DFT results

Within Meep, on r2SCAN, LaMg9Pd2 in I41/amd is found to have an extinction ratio of the wire grid at 193 nm of 1.0 dB and a WGP transmission T (λ = 193 nm) of 17 %.
the YHfN2Cl (01-12) surface in P3m1 was studied in DFT (r2SCAN) (remark: may be polar), where its γ_surf equals 0.85 J/m².
A Cu vacancy defect (Vac_Cu) in Cu6HfWTe8 in F-43m was studied in the study of a defect in HSE06 (with r2SCAN's lattice and size correction), where its acceptor transition level of the defect above the valence band maximum (HSE06) equals 0.19 eV and its depth of the deepest CTL from the closest band edge (HSE06 hybrid functional) equals 0.19 eV.
Within DFT (PBEsol), BaAg8 in Cmcm is found to have a magnetic moment per atom of 0.00 Bohr magnetons per atom.
Within hybrid DFT (HSE06), K10Zn4Ge4S17 in I-4m2 is found to have an atomic volume of 27.2 Å^3/atom.
NaGaO2 in Pna21 (temperature: 300) was studied in DFT (r2SCAN), where its phonon thermal conductivity κ_ph in the direction where it is highest, from the Boltzmann equation with r2SCAN at 300 K equals 10.42 W m-1 K-1, its isotopically pure average lattice thermal conductivity at 300 K (r2SCAN, BTE) equals 9.32 W m-1 K-1, its relative weight of four-phonon processes in the scattering of heat-conducting phonons at 300 K (r2SCAN Boltzmann transport) equals 8.2 %, its Λ at κ_cum/κ_L = 0.5 (r2SCAN phonon BTE, 300 K) equals 51.3 nm, its κ_lat along the a axis at 300 K from the phonon Boltzmann equation in r2SCAN equals 7.84 W m-1 K-1 and its b-axis κ_l at T = 300 K obtained by solving the BTE with the r²SCAN functional equals 10.42 W m-1 K-1.
the CuAu-type NiPt (101) surface was studied in DFT (r2SCAN), where its γ_surf equals 1.77 J/m².
Within a learned potential, harmonic, on a structure that the potential relaxed and DFT didn't, Ca2AlGeO6 in Fm-3m is found to have a wavenumber of the lowest-lying q = 0 optical phonon computed with an ML potential (negative for an unstable mode) of -89 1/cm, a maximum phonon frequency at Γ from a machine-learned interatomic potential (no NAC) of 864 1/cm, a minimum phonon frequency over cell-doubling q-points with a machine-learned interatomic potential (negative values denote imaginary frequencies) of -76 1/cm, a largest imaginary phonon frequency from a machine-learning potential (given as negative, 0 if none) of -89 1/cm and a MLIP maximum phonon frequency of 864 1/cm.
YBiTe in P4/nmm was studied in r2SCAN+rVV10, where its ΔE_f equals -1.20 eV atom⁻¹.
GeAsSe in Pnna was studied in AMSET without the carriers' screening of phonons (r2SCAN's bands fitted to HSE06's, with spin-orbit coupling), where its AMSET-calculated electron mobility μ_e at 600 K equals 41 cm2/V·s, its AMSET-calculated power factor (PF) at 600 K, maximised over electron concentration equals 13.0 μW/(cm K²), its AMSET-predicted Seebeck coefficient α at 600 K for 10¹⁹ cm⁻³ electron doping equals -347 μV/K, its peak n-type ZT at 600 K with an assumed lattice thermal conductivity equals 0.53, its electron mobility μ_e at 600 K along the second-highest-mobility axis (AMSET) equals 37 cm2/V·s and its inverse electron lifetime due to polar phonons in the impurity-free crystal at 600 K equals 80.1 per ps.
RhZn2Al in Fm-3m was studied in DFT (r2SCAN), where its mass per unit volume equals 7.88 g/cm3, its formation energy with respect to competing phases equals 294 meV atom⁻¹, its cohesive energy E_c equals 3.28 eV atom⁻¹ and its density of states at the Fermi level equals 0.33 per eV per atom.
Within r2SCAN+rVV10, AgHgAsF6 in P312 is found to have a magnetic moment per atom of 0.00 Bohr magnetons per atom.